When PtNi2CuRu4 (P4mm, #99) is calculated with HSE06 hybrid DFT (remark: without LO-TO splitting), the highest zone-center phonon frequency is 261 cm⁻¹.
We ran GGA-PBEsol on Ca2MgAg4Ga3 (P-4m2, #115) (remark: without LO-TO splitting) and found that its highest zone-center phonon frequency is 235 cm⁻¹.